According to r2SCAN+rVV10 with HSE06 band edges, rock-salt LiF(100) grown on hexagonal LaBr3(10-11) has a band offset VBM(LiF) − VBM(LaBr3) of -3.40 eV and a band offset CBM(LiF) − CBM(LaBr3) of 4.05 eV.
According to r2SCAN+rVV10, cubic ScF3(110) grown on ferroelectric orthorhombic ZrO2(110) has a work of separation of 1.47 J m-2, a shortest distance across the interface of 1.85 angstrom and a dipole-induced potential shift at the interface of 3.38 eV.
According to HSE06, ordered Mg0.5Hg0.5Te [I-42d, no. 122] has a calculated Eg of 1.6 eV.
At the r2SCAN+rVV10 with HSE06 band edges level, P-3m1 MgI2(0001) on P63/mmc SrIn2P2(0001), fit 2 shows a band offset VBM(MgI2) − VBM(SrIn2P2) of -2.56 eV and a band offset CBM(MgI2) − CBM(SrIn2P2) of 0.573 eV.
According to dielectric-dependent PBE0, the YO0.91N0.39/4H-SiC interface (remark: a learned potential made the glass) has a calculated insulator bandgap Eg of 3.44 eV.
At the r2SCAN+rVV10 level, cubic DyH2(111) grown on hexagonal GaN(0001)A shows a shortest distance across the interface of 1.70 angstrom and a dipole-induced potential shift at the interface of -2.54 eV.
According to r2SCAN+rVV10 with HSE06 band edges, trigonal MgCl2(0001) grown on hexagonal MoTe2(0001) has a band offset VBM(MgCl2) − VBM(MoTe2) of -3.90 eV and a band offset CBM(MgCl2) − CBM(MoTe2) of 1.90 eV.
At the r2SCAN+rVV10 level, cubic Na2Se(111) grown on trigonal BaMg2Bi2(0001), fit 2 shows a work of separation of 0.554 J m-2, a shortest distance across the interface of 2.59 angstrom and a dipole-induced potential shift at the interface of -1.39 eV.
According to r2SCAN+rVV10, C15 NdPt2(110) grown on cubic GaP(110) (remark: this method failed a lab check: work of separation) has a work of separation of 2.09 J m-2.
According to r2SCAN+rVV10 with HSE06 band edges, cubic CaS(100) grown on orthorhombic Au2O3(110) has a band offset VBM(CaS) − VBM(Au2O3) of 0.155 eV and a band offset CBM(CaS) − CBM(Au2O3) of 1.05 eV.
According to r2SCAN+rVV10, cubic Ir(110) grown on trigonal La2O3(0001) (remark: this method failed a lab check: work of separation) has a work of separation of 1.76 J m-2.
At the r2SCAN+rVV10 with HSE06 band edges level, Pmc21 AlGaN2(100) [wurtzite (11-20)] on Cmcm Ta3N5(110) shows a band offset VBM(AlGaN2) − VBM(Ta3N5) of -0.208 eV and a band offset CBM(AlGaN2) − CBM(Ta3N5) of 1.95 eV.
According to r2SCAN+rVV10 with HSE06 band edges, Pnma PdSi(011) on Ia-3 Dy2O3(110) (remark: this method failed a lab check: a barrier's change between two metals on one substrate; 4f levels left out) has an n-type SBH of 1.66 eV and a p-type SBH of 3.83 eV.
At the r2SCAN+rVV10 level, R-3m TlBiS2(0001) on R-3m TlErS2(0001) shows a work of separation of 0.667 J m-2, a shortest distance across the interface of 3.16 angstrom and a dipole-induced potential shift at the interface of 0.207 eV.
According to r2SCAN+rVV10, Fm-3m Au(111) on Fm-3m KI(100) (remark: this method failed a lab check: work of separation) has a work of separation of 0.484 J m-2.
At the r2SCAN+rVV10 with HSE06 band edges level, Pna21 MgGeN2(010) on Pmc21 AlInN2(100) [wurtzite (11-20)], fit 3 shows a band offset VBM(MgGeN2) − VBM(AlInN2) of -0.601 eV and a band offset CBM(MgGeN2) − CBM(AlInN2) of 1.05 eV.
At the r2SCAN+rVV10 level, rhombohedral NaHF2(01-12) grown on tetragonal SnO2(100) shows a work of separation of 1.17 J m-2, a shortest distance across the interface of 2.18 angstrom and a dipole-induced potential shift at the interface of -2.99 eV.
According to r2SCAN+rVV10, Pnma SrY2O4(001) on Fd-3m C(110) has a shortest distance across the interface of 1.41 angstrom.
According to r2SCAN+rVV10, Ga7 Hg4 In1 O16 [C2/m, no. 12] has a K0 of 174 GPa.
According to r2SCAN+rVV10, tetragonal TmOI(001) grown on tetragonal Bi2O2Se(101) has a work of separation of 0.270 J m-2, a shortest distance across the interface of 3.48 angstrom and a dipole-induced potential shift at the interface of -0.103 eV.
According to r2SCAN+rVV10 with HSE06 band edges, Pm-3m SrTiO3(100) on Pnma CaSnO3(010) has a band offset VBM(SrTiO3) − VBM(CaSnO3) of 0.660 eV and a band offset CBM(SrTiO3) − CBM(CaSnO3) of -0.213 eV.
According to PBEsol, C1 Ta2 Ti1 [P4/nmm, no. 129] has a shear modulus of 84 GPa and a Young's modulus of elasticity of 223 GPa.
At the r2SCAN+rVV10 level, 1L PbI2 on a Pd(111) electrode (remark: the sheet didn't stay whole) shows an ideal work of separation (unrelaxed) of 1.18 J m-2, an interfacial separation d_int of 2.42 angstrom, a work function Φ of the contact of 5.32 eV and a VL shift on addition of the two-dimensional layer of -0.524 eV.
According to r2SCAN+rVV10, cubic CaO(100) grown on tetragonal SrO2(001), fit 2 has a work of separation of 0.452 J m-2, a shortest distance across the interface of 2.48 angstrom and a dipole-induced potential shift at the interface of -0.139 eV.
According to r2SCAN+rVV10 with HSE06 band edges, cubic AlP(100) grown on orthorhombic Sr2Sn(001) has a band offset VBM(AlP) − VBM(Sr2Sn) of -1.62 eV and a band offset CBM(AlP) − CBM(Sr2Sn) of 0.122 eV.
According to r2SCAN+rVV10 with HSE06 band edges, tetragonal CuAlSe2(101) grown on tetragonal CuInS2(101) has a band offset VBM(CuAlSe2) − VBM(CuInS2) of -0.0480 eV and a band offset CBM(CuAlSe2) − CBM(CuInS2) of 1.07 eV.
At the HSE06 + SOC level, In0.5Ga0.5As/Al0.625Ga0.375As0.5Sb0.5 on InP(001) shows a band offset CBM(Al0.625Ga0.375As0.5Sb0.5) − CBM(In0.5Ga0.5As) of 0.998 eV, a band offset VBM(In0.5Ga0.5As) − VBM(Al0.625Ga0.375As0.5Sb0.5) of -0.0926 eV, a calculated Eg(In0.5Ga0.5As) of 0.652 eV and a calculated Eg(Al0.625Ga0.375As0.5Sb0.5) of 1.56 eV.
According to r2SCAN+rVV10, monoclinic CuAl(001) grown on antifluorite K2Te(111) has a shortest distance across the interface of 2.63 angstrom and a dipole-induced potential shift at the interface of 2.84 eV.
At the r2SCAN+rVV10 level, fcc Cu(100) grown on tetragonal BaTiO3(100) shows a shortest distance across the interface of 2.03 angstrom and a dipole-induced potential shift at the interface of 0.324 eV.
At the r2SCAN+rVV10 level, orthorhombic Pd7Se4(100) grown on cubic ZnS(100) (remark: this method failed a lab check: work of separation) shows a work of separation of 1.24 J m-2.
According to r2SCAN+rVV10 with HSE06 band edges, tetragonal BaMoO4(101) grown on hexagonal CdSe(10-10) has a band offset VBM(BaMoO4) − VBM(CdSe) of -2.22 eV and a band offset CBM(BaMoO4) − CBM(CdSe) of 1.85 eV.
At the r2SCAN+rVV10 with HSE06 band edges level, trigonal MgI2(0001) grown on trigonal MgCl2(0001) shows a band offset VBM(MgI2) − VBM(MgCl2) of 2.26 eV and a band offset CBM(MgI2) − CBM(MgCl2) of -0.603 eV.